Calculated properties

| Formula | Space group | Method | Volume [Å³/atom] |
|---|---|---|---|
| ruthenium arsenide (RuAs4) | P21/c | PBE | 19 |